Computed values

With r2SCAN meta-GGA, we obtain for an In atom (neighbours O at 2.06, 2.14, 2.21 and 2.63 Å; H at 1.69 Å; nearest metal In at 3.17 Å; 1.69 Å from the defect) at an O vacancy holding two H (charge 0; as two H on metals; the missing O was bonded to 1 In, 1 Ga and 1 Zn; nearest metals Zn at 2.6 Å, In at 2.6 Å, Ga at 2.7 Å, Zn at 2.9 Å and Zn at 3.2 Å) in low-density a-InGaZnO4 model with ρ = 5.53 g·cm⁻³ (remark: not checked against measurements; a learned potential made the glass; with the core hole its sign may differ) an initial-state In 1s binding-energy shift (relative to its element's mean in the defect-free film) of 0.28 eV and an initial-state In 1s binding-energy shift (relative to the same atom without the defect) of 0.22 eV.

Calculations on an O atom (bonded to 1 In, 2 Ga and 1 Zn at 1.85 to 2.24 Å) (the lower in coupling of 2 such) in non-crystalline In–Ga–Zn oxide with [In]:[Ga]:[Zn] = 1:2:1 (melt-quench model no. 1, without defects) with r2SCAN meta-GGA (remark: such values missed their lab check; a learned potential made the glass) yield a quadrupole coupling C_Q of ¹⁷O of -2.25 MHz and a field-gradient asymmetry η of 0.67.

With RPBE//r2SCAN+rVV10, we obtain for the etch step ClF3(g) → ClF (on 1 Ti) + 2 F (each on 1 Ti) (ClF3 breaking its Cl-F bond) on bare TiC(100) (1.21 nm² cell) (remark: not checked against measurements) a reaction energy (from the separated reactants to the product) of -4.21 eV.

With PBEsol on r2SCAN geometries, we obtain for W impurity in Ru in P6_3/mmc (remark: the same calculation in r2SCAN missed its lab check on differences between solutes) an equilibrium activation energy of diffusion by vacancies, from its most stable site of 5.45 eV.

With DD-r2SCAN, we obtain for interstitial H next to a C vacancy in diamond (C) (lowest-energy structure taken separately for each charge) a relaxation volume (charge -1, Fermi level at the valence band top) of 2.1 Å³, a relaxation volume (charge -1, Fermi level at the conduction band bottom) of 1.2 Å³, a slope of the formation energy with tensile biaxial strain in the (001) plane (charge -1, Fermi level at the valence band top) of -110 meV/%, a slope of the formation energy with tensile strain under uniaxial stress along [110] (charge -1, Fermi level at the valence band top, minimum over orientations) of -85 meV/% and a slope of the formation energy with tensile strain under uniaxial stress along [110] (charge -1, Fermi level at the valence band top, maximum over orientations) of -24 meV/%.

With r2SCAN+rVV10, we obtain for the etch step (*Si)3SiF + H2O(g) → (*Si)3Si(OH) + HF(g) (H2O replacing F) on Si(111):F (1 F per top Si) (cell area 1.15 nm²) a length of the new Si-O bond in the product of 1.64 Å.

With r2SCAN with HSE06 band edges, we obtain for a H dopant on an O site in inverse spinel Zn2SnO4 in P4_122 (occupying Wyckoff position 8d, a site with 3 Zn and 1 Sn contacts averaging 2.04 Å) (remark: a further charge may be stable; this method missed its lab check) a highest stable charge of 1 e and a lowest stable charge of 0.00 e.

Calculations on C_i near the SiO2/4H-SiC interface, polar (0001) and (000-1) faces (0.5 Å into the 4H-SiC from interface 1, the Si face, (0001), of 4H-SiC against SiO2, bonded to 2 C + 1 Si at charge +2, bonded to 1 C + 3 Si at charge -2) with HSE06 hybrid DFT (remark: one site in one model; this method missed its lab check) yield a transition level above valence band of 4H-SiC (+2/+1) of 0.82 eV, a transition level below conduction band of 4H-SiC (+2/+1) of 2.32 eV, a transition level above valence band of amorphous SiO2 (+2/+1) of 2.99 eV, a transition level below conduction band of amorphous SiO2 (+2/+1) of 4.48 eV, a transition level above valence band of 4H-SiC (+1/0) of 1.31 eV and a transition level below conduction band of 4H-SiC (+1/0) of 1.82 eV.

With r2SCAN meta-GGA, we obtain for an O vacancy with added Cl near the interface of amorphous Al2O3 on amorphous InGaZnO4 (1.5 Å into the amorphous InGaZnO4 from interface 1) (remark: one site in one model; a nearby site is lower; a lower state of another sort isn't counted; a lower structure may be missing; not checked against measurements) a binding energy (positive if bound) relative to a free Cl atom (Fermi level at the VBM of amorphous InGaZnO4) of 1.97 eV, a binding energy (positive if bound) relative to a free Cl atom (Fermi level at mid-gap of amorphous InGaZnO4) of 2.72 eV and a binding energy (positive if bound) relative to a free Cl atom (Fermi level at the CBM of amorphous InGaZnO4) of 3.48 eV.

Calculations on randomly placed interstitial H atoms in CuAl2 in I4/mcm (11.9 per 100 lattice sites) with GGA-PBEsol yield a density of states at the Fermi level of 0.25 states/(eV atom).

Calculations on an O atom (bonded to 2 Ga and 1 Zn at 1.83 to 1.93 Å) in non-crystalline In–Ga–Zn oxide with [In]:[Ga]:[Zn] = 1:3:2 (melt-quench model no. 2, without defects) with HSE06 on r2SCAN geometries (remark: such values missed their lab check; a learned potential made the glass) yield a quadrupole coupling C_Q of ¹⁷O of 5.33 MHz.

Calculations on the silyl-transfer reaction GeCl4 + Si2H6 → GeCl3SiH3 + SiH3Cl in the gas phase with CCSD(T)//ωB97X-D3(BJ) (remark: not checked against measurements; its basis overbinds saddles with such heavy atoms, so the barrier is probably too low) yield an activation enthalpy at 298 K (from separated reactants, singlet path) of 236.1 kJ/mol.

Calculations on substitutional Zn on an Al site near the amorphous Al2O3/amorphous InGaZn4O7 interface (within a-Al2O3, 5.2 Å beyond interface 1, first shell of 4 O) with HISS (remark: one site in one model; shallow levels aren't counted) yield a stable charge with the Fermi level at the VBM of amorphous InGaZn4O7 of 1 e and a stable charge with the Fermi level at the CBM of amorphous InGaZn4O7 of -1 e.

With HSE06//r2SCAN+rVV10, we obtain for the removal of one surface atom as H2O(g) on rearranged form of fluorinated monoclinic ZrO2(-111), with F, after adsorbing 3.0 HF per nm² (1.33 nm² cell) (remark: not checked against measurements; a rebuilt layer, which a real surface needn't reach; an upper bound) a removal energy (at the easiest site found, with any ligands taken from the surface) of 1.38 eV.

With ωB97X-D3(BJ), we obtain for the reactant complex of the gas-phase reaction HN(CH3)2 + Si(OH)(OSiH3)3 → H2O + Si(OSiH3)3(N(CH3)2) (singlet; second reactant: a molecular model of a lone silanol; surface modeled: silica) an entropy at 298 K and 1 bar relative to the separated reactants of -186.9 J/(mol K) and a total Hirshfeld charge on the first reactant's atoms of 0.09 e.

Calculations on Si_Al at the RhAl(110)/α-quartz SiO2(0001) coincidence interface with O-terminated SiO2 (area per solute 1.25 nm², supercell with 10:6 surface cells, rotation angle 0°, in-plane strains in SiO2 of 0.9% and -1.1%) with RPBE (remark: not checked against measurements; an idealized interface, with no sites tried inside the SiO2; the partner has distorted) yield a segregation energy from a substitutional site in bulk RhAl (negative if bound) (most stable site) of -0.75 eV.